First-principles data

With PET-OMat-S (machine-learned potential), we obtain for Co3In3Pd2 in P-62m, no. 189 (remark: without LO-TO splitting) a maximum zone-center phonon frequency (no LO-TO splitting) of 276 cm-1.